First-principles data

GGA-PBEsol run on NbNaO₂S (space group P4/mmm), pressure: 20 GPa finished: hole mass (harmonic mean over directions) = 0.197 m_e
GGA-PBEsol run on SnPbSTe (space group Pmm2) finished: lowest optical phonon at the zone centre (negative if imaginary) = -115.3 cm⁻¹
GGA-PBE run on cubic titanium monoxide finished: formation energy = -2.4 eV/atom; vs experimental value: formation enthalpy -519 kJ/mol (cubic, 298 K)
GGA-PBEsol run on NbVC₂ (space group Imma) finished: volume = 10 Å³/atom